First-principles data

Calculations on the (10-10) facet of TiNi3Zn2 [P-3m1] (7.1 Å film) with r2SCAN yield an electronic density of states near the Fermi level (within about 0.2 eV) of 0.675 states/eV per atom.

Calculations on the (110) facet of Sc8AgGa2 [C2/m] (4.4 Å film) with LDA yield an electronic density of states near the Fermi level (within about 0.2 eV) of 1.573 states/eV per atom.

Calculations on Ir4Ni [R-3m] with vdW-DF yield an electronic density of states near the Fermi level (within about 0.2 eV) of 1.221 states/eV per atom.

Calculations on Pt3Zn2 [R-3m] with r2SCAN+SOC yield an electronic density of states near the Fermi level (within about 0.2 eV) of 0.489 states/eV per atom.